With r2SCAN+rVV10, we obtain for trimethylindium adsorbed on a full inhibitor layer of (dimethylamino)trimethylsilane (bound by SiMe3(NMe2) + H* → SiC3H9* + C2H7N; 2.5 per nm²) on OH-terminated amorphous HfO₂ (6.7 OH nm⁻²) (1.19 nm² cell) (remark: one patch of a glass that a learned potential made) a shortest distance from the molecule's In to the surface's O of 2.32 Å, a height of the precursor's In above the undisturbed layer's top heavy atom of -3.1 Å and a net Bader charge of the adsorbed molecule of -0.03 e.